{"formula": "NbMoB", "sg": "Cmcm, No. 63", "xc": "r²SCAN", "net magnetization [μB/atom]": 0.0}
{"formula": "Ca4FeO5", "sg": "R-3m, No. 166", "xc": "r2SCAN+U+rVV10", "net magnetization [μB/atom]": 0.0}
{"formula": "Bi2Pd5O8", "sg": "P-4m2", "xc": "r2SCAN+rVV10", "net magnetization [μB/atom]": 0.0}
{"formula": "cadmium metagermanate", "sg": "C2/c, No. 15", "xc": "r²SCAN", "net magnetization [μB/atom]": 0.0}
{"formula": "CoMn2F6", "sg": "P2/m, No. 10", "xc": "r2SCAN+U", "net magnetization [μB/atom]": 0.8}
{"formula": "C2H3N2Cl2", "sg": "P-1, No. 2", "xc": "r2SCAN+D4", "net magnetization [μB/atom]": 0.0}
{"formula": "Ag5InSe4", "sg": "P21", "xc": "r2SCAN+rVV10", "net magnetization [μB/atom]": 0.0}
{"formula": "CaCeV2O8", "sg": "I-4m2, No. 119", "xc": "r²SCAN", "net magnetization [μB/atom]": 0.0}
{"formula": "RbCr2O4", "sg": "C2/m, No. 12", "xc": "PBE", "net magnetization [μB/atom]": 0.7}
{"formula": "CaGeO2(OH)2", "sg": "Cc", "xc": "r2SCAN+rVV10", "net magnetization [μB/atom]": 0.0}
{"formula": "Rb2Na9LiO6", "sg": "P-4m2, No. 115", "xc": "r²SCAN", "net magnetization [μB/atom]": 0.0}
{"formula": "SrCaPb", "sg": "P4/nmm, No. 129", "xc": "r²SCAN", "net magnetization [μB/atom]": 0.0}
{"formula": "KAg2TaS4", "sg": "Ama2, No. 40", "xc": "r2SCAN+rVV10", "net magnetization [μB/atom]": 0.0}
{"formula": "Ce3PbP", "sg": "Pm-3m, No. 221", "xc": "PBE", "net magnetization [μB/atom]": 0.5}
{"formula": "zirconium titanate", "sg": "P2/c, No. 13", "xc": "PBE", "net magnetization [μB/atom]": 0.0}
{"formula": "NaBaFe2O6", "sg": "Fm-3m, No. 225", "xc": "r²SCAN", "net magnetization [μB/atom]": 0.8}
{"formula": "CuPdF6", "sg": "C2, No. 5", "xc": "r²SCAN", "net magnetization [μB/atom]": 0.1}
{"formula": "Cs2InAsCl6", "sg": "Fm-3m, No. 225", "xc": "r2SCAN+rVV10", "net magnetization [μB/atom]": 0.0}
{"formula": "MnCrTe2", "sg": "Pmma, No. 51", "xc": "PBE", "net magnetization [μB/atom]": 0.0}
{"formula": "EuB2O3F2", "sg": "P321, No. 150", "xc": "r²SCAN", "remark": "the magnetic order is undecided", "net magnetization [μB/atom]": 0.9}
{"formula": "TlAc2CuSe4", "sg": "Cmcm, No. 63", "xc": "r2SCAN+rVV10", "net magnetization [μB/atom]": 0.0}
{"formula": "K2Cu3P2", "sg": "R-3m, No. 166", "xc": "HSE06", "net magnetization [μB/atom]": 0.0}
{"formula": "RaBa2Cl6", "sg": "P-62m", "xc": "r2SCAN0", "net magnetization [μB/atom]": 0.0}
{"formula": "Li2CuTaTe4", "sg": "P222", "xc": "r2SCAN+rVV10", "net magnetization [μB/atom]": 0.0}
{"formula": "MgPdAs", "sg": "P6_3/mmc, No. 194", "xc": "r²SCAN", "net magnetization [μB/atom]": 0.0}
{"formula": "Na2CdTiS4", "sg": "P2/c, No. 13", "xc": "r2SCAN+rVV10", "net magnetization [μB/atom]": 0.0}
{"formula": "Hf6Rh7Al16", "sg": "Fm-3m, No. 225", "xc": "r²SCAN", "net magnetization [μB/atom]": 0.0}
{"formula": "RbCuFeF6", "sg": "P1, No. 1", "xc": "r2SCAN+U", "net magnetization [μB/atom]": 0.0}
{"formula": "Li2Ag2SnTe4", "sg": "Ccce, No. 68", "xc": "r²SCAN", "net magnetization [μB/atom]": 0.0}
{"formula": "In2ZrF6", "sg": "P-3m1, No. 164", "xc": "PBE", "net magnetization [μB/atom]": 0.0}
{"formula": "KNi2P", "sg": "P6_3/mmc, No. 194", "xc": "r²SCAN", "net magnetization [μB/atom]": 0.0}
{"formula": "V3Te", "sg": "Pm-3n, No. 223", "xc": "PBEsol", "net magnetization [μB/atom]": 0.0}